{"formula": "Y,Cl-codoped monoclinic ZrO2 (P21/c) with Y on 3.12% of cation sites and Cl on 1.56% of anion sites", "case": "stress-free, one quasi-random Zr31YO63Cl cell", "xc": "DFT-LDA", "remark": "not checked against measurements", "direction-averaged optical permittivity": 5.32}
{"formula": "P42/nmc ZrO2 containing 3.12 cation% Mg, compensating O vacancies on 1.56% and further uncompensated O vacancies on 3.12% of the O sites", "case": "stress-free, one quasi-random Zr31MgO61 cell", "xc": "DFT (PBEsol)", "remark": "not checked against measurements", "direction-averaged optical permittivity": 6.13}